Simulation summary

Kwant, on bands from HSE06 with spin-orbit coupling predicts that AlInAs2 (space group #160) (donors: 5, acceptors: 5, bias: 0.3) has a tunnel current density J_tun at a reverse voltage of 0.3 V of 5.3 log₁₀ of A/cm², a tunnelling resistance at zero bias of -5.4 log₁₀ of Ω cm² and a peak tunnelling current density under forward bias of 4 log₁₀ of A/cm². Kwant, on bands from HSE06 with spin-orbit coupling gives ZnNaAs (space group #129) (donors: 5, acceptors: 5, bias: 0.3) a tunnel current density J_tun at a reverse voltage of 0.3 V of 4.8 log₁₀ of A/cm², a tunnelling resistance at zero bias of -4.6 log₁₀ of Ω cm² and a peak tunnelling current density under forward bias of 3.1 log₁₀ of A/cm². Kwant, on bands from HSE06 with spin-orbit coupling gives Ga2In2GeSiAs3P (space group #8) (donors: 10, acceptors: 10, bias: 0.3) a tunnel current density J_tun at a reverse voltage of 0.3 V of 6.4 log₁₀ of A/cm², a tunnelling resistance at zero bias of -6.6 log₁₀ of Ω cm² and a peak tunnelling current density under forward bias of 5.4 log₁₀ of A/cm². Kwant, on bands from HSE06 with spin-orbit coupling predicts that BiZnMgCsSe (space group #20) (donors: 10, acceptors: 10, bias: 0.3) has a tunnel current density J_tun at a reverse voltage of 0.3 V of 4.3 log₁₀ of A/cm², a tunnelling resistance at zero bias of -3.9 log₁₀ of Ω cm² and a peak tunnelling current density under forward bias of 2.2 log₁₀ of A/cm².